{"compound": "Zr2IrNiGe4", "space_group": "Pm", "system": "+3% uniaxial strain along [001]", "method": "DFT (r2SCAN)", "V/N [A^3/atom]": 17}
{"compound": "C11H24Cl6Tl2Te2", "space_group": "P-1", "method": "rVV10", "V/N [A^3/atom]": 13}
{"compound": "Pb2ZrTiN4", "space_group": "P4mm", "method": "PET-MAD-S 1.6 (machine-learned potential)", "V/N [A^3/atom]": 15}
{"compound": "NbB4", "space_group": "Immm", "method": "HISS", "V/N [A^3/atom]": 9}
{"compound": "Na2InGaTe4", "space_group": "Amm2", "method": "DFT (r2SCAN)", "V/N [A^3/atom]": 36}
{"compound": "Co2Cu5Ni5", "space_group": "C2/m", "system": "+1.5% biaxial strain in the (001) plane", "method": "DFT-PBEsol", "V/N [A^3/atom]": 11}
{"compound": "IrNiPd4", "space_group": "Amm2", "method": "MACE-MPA-0 (machine-learned potential)", "V/N [A^3/atom]": 15}
{"compound": "TiMo3", "space_group": "Fm-3m", "system": "at a pressure of 5 GPa", "method": "DFT (LDA)", "V/N [A^3/atom]": 15}
{"compound": "GaAl5As6", "space_group": "Pmm2", "system": "-1.2% biaxial strain in the (001) plane", "method": "GFN1-xTB (tight binding)", "V/N [A^3/atom]": 22}
{"compound": "RbNaRhF6", "space_group": "P312", "method": "DFT (r2SCAN)", "V/N [A^3/atom]": 18}
{"compound": "TiTaFePt", "space_group": "F-43m", "method": "r²SCAN+rVV10", "V/N [A^3/atom]": 15}
{"compound": "Co4PtCu", "space_group": "P-6", "method": "DFT (r2SCAN)", "V/N [A^3/atom]": 12}